Zr2SiSb3 [P-4m2] by r²SCAN, for the best-conducting or the mean polarisation (remark: above a zero of ε1 at 0.82 eV that is too damped to count) => energy of the lowest plasmon for the best-conducting or the mean polarisation 17.11 eV
MnPd2As [Fm-3m] by r²SCAN, for the best-conducting or the mean polarisation (remark: above a zero of ε1 at 1.35 eV that is too damped to count) => energy of the lowest plasmon for the best-conducting or the mean polarisation 12.51 eV
CsNb4O6 [P4/mmm] by r²SCAN, for the best-conducting or the mean polarisation (remark: above a zero of ε1 at 0.86 eV that is too damped to count) => energy of the lowest plasmon for the best-conducting or the mean polarisation 11.92 eV
Bi3GeSe6 [R3] by r²SCAN, for the best-conducting or the mean polarisation (remark: above a zero of ε1 at 0.34 eV that is too damped to count) => energy of the lowest plasmon for the best-conducting or the mean polarisation 17.31 eV
Mg5Ga2 [Ibam], wavelength: 633, thickness: 10 by r²SCAN, for the best-conducting or the mean polarisation (remark: above a zero of ε1 at 0.98 eV that is too damped to count) => energy of the lowest plasmon for the best-conducting or the mean polarisation 12.59 eV
La3SbSe2 [Immm], wavelength: 633, thickness: 10 by PBEsol, for the best-conducting or the mean polarisation => energy of the lowest plasmon for the best-conducting or the mean polarisation 1.32 eV
Mg4Au2In5 [P2/m] by r²SCAN, for the best-conducting or the mean polarisation => energy of the lowest plasmon for the best-conducting or the mean polarisation 10.95 eV
Ba2InO [Cmcm] by r²SCAN+rVV10, for the best-conducting or the mean polarisation (remark: above a zero of ε1 at 2.85 eV that is too damped to count) => energy of the lowest plasmon for the best-conducting or the mean polarisation 9.00 eV
Sc4GeSe3 [I4/mmm] by r²SCAN, for the best-conducting or the mean polarisation (remark: above a zero of ε1 at 1.33 eV that is too damped to count) => energy of the lowest plasmon for the best-conducting or the mean polarisation 18.26 eV
PrSn2 [Cmmm] by r²SCAN, for the best-conducting or the mean polarisation (remark: above a zero of ε1 at 1.18 eV that is too damped to count) => energy of the lowest plasmon for the best-conducting or the mean polarisation 13.40 eV
Mg3Pd [P63/mmc] by r²SCAN, for the best-conducting or the mean polarisation => energy of the lowest plasmon for the best-conducting or the mean polarisation 12.32 eV
CaAlGe2 [P-3m1] by r²SCAN, for the best-conducting or the mean polarisation (remark: above a zero of ε1 at 0.35 eV that is too damped to count) => energy of the lowest plasmon for the best-conducting or the mean polarisation 14.67 eV
ScMg2Sn [P4/mmm] by r²SCAN+rVV10, for the best-conducting or the mean polarisation (remark: above a zero of ε1 at 1.29 eV that is too damped to count) => energy of the lowest plasmon for the best-conducting or the mean polarisation 13.32 eV
HoWC2 [Pnma] by r²SCAN, for the best-conducting or the mean polarisation (remark: above a zero of ε1 at 1.26 eV that is too damped to count) => energy of the lowest plasmon for the best-conducting or the mean polarisation 17.27 eV
MnCo2Ga3 [P4/mmm] by r²SCAN, for the best-conducting or the mean polarisation (remark: above a zero of ε1 at 1.60 eV that is too damped to count) => energy of the lowest plasmon for the best-conducting or the mean polarisation 18.21 eV
In5Sn2Bi5 [C2/m] by r²SCAN+rVV10, for the best-conducting or the mean polarisation => energy of the lowest plasmon for the best-conducting or the mean polarisation 12.52 eV